Sc2Co2Ni15 (No. 166)
functional: r2SCAN
highest Γ-point phonon frequency without LO–TO splitting: 376 cm-1
wavenumber of the softest optical phonon: 80 cm-1
in-phase vibration frequency of Sc and its periodic replicas: 158.6 cm-1

CaAs3 (No. 2)
functional: r2SCAN
highest Γ-point phonon frequency without LO–TO splitting: 258 cm-1
wavenumber of the softest optical phonon: 43 cm-1
in-phase vibration frequency of Ca and its periodic replicas: 154.9 cm-1

BaFeN2 (No. 64)
functional: r2SCAN
highest Γ-point phonon frequency without LO–TO splitting: 773 cm-1
IR intensity ratio I_max/ΣI: 36 %
IR intensity of the strongest mode: 1205 km/mol per formula unit
ΣI_IR/V (all modes): 53.15 km/mol per Å³
frequency of the most intense IR-active mode: 754 cm-1

Ca2ZnGa7 (No. 5)
functional: r2SCAN
highest Γ-point phonon frequency without LO–TO splitting: 247 cm-1
wavenumber of the softest optical phonon: 36 cm-1
in-phase vibration frequency of Ca and its periodic replicas: 133.8 cm-1

Bi4O5Cl2 (No. 14)
functional: r2SCAN+rVV10
highest Γ-point phonon frequency without LO–TO splitting: 799 cm-1

BaFe2O4 (No. 36)
functional: r2SCAN
highest Γ-point phonon frequency without LO–TO splitting: 759 cm-1
IR intensity ratio I_max/ΣI: 23 %
IR intensity of the strongest mode: 979 km/mol per formula unit
ΣI_IR/V (all modes): 39.29 km/mol per Å³
frequency of the most intense IR-active mode: 611 cm-1

YAl3Ge3 (P63mc)
functional: r2SCAN
highest Γ-point phonon frequency without LO–TO splitting: 352 cm-1
wavenumber of the softest optical phonon: -10 cm-1

CaPrSi3 (No. 63)
functional: r2SCAN
highest Γ-point phonon frequency without LO–TO splitting: 475 cm-1
wavenumber of the softest optical phonon: -122 cm-1